{"formula": "Ca5LaN4", "sg": "C2/m", "case": "(100) surface, 15.2 Å film", "xc": "r2SCAN+SOC", "density of states within about 0.2 eV of the Fermi energy [states/eV per atom]": 0.336}
{"formula": "LaPd4In2", "sg": "I4/mmm", "case": "(101) surface, 13.1 Å film", "xc": "r²SCAN", "work function [eV]": 4.4}
{"formula": "Ba4C4BrCl", "sg": "C2", "xc": "SCAN", "remark": "doubtful: it includes the strain energy of another functional's geometry", "ΔH_mix relative to Ba2C2Br (C2/c) and Ba2C2Cl (C2/c) [meV per atom]": 2.061}
{"formula": "TiSiO4", "sg": "P-42_1m", "xc": "rigid-ion Morse (force field)", "modulus of rigidity (Hill average) [GPa]": 137.6, "Young's modulus E in the Hill approximation [GPa]": 350.7, "stiffness matrix element C11 [GPa]": 397.5, "stiffness matrix element C12 [GPa]": 145.0, "stiffness matrix element C13 [GPa]": 186.2, "stiffness matrix element C33 [GPa]": 533.3}